Calculations on SrCo2Al9 in P6/mmm with r2SCAN meta-GGA yield a volume of 17 Å³ per atom.

With r2SCAN+rVV10, we obtain for GaGeAs in Pmn2_1 a density of 5.32 g/cm³, an energy above competing phases of 26 meV/atom and a cohesive energy of 3.65 eV/atom.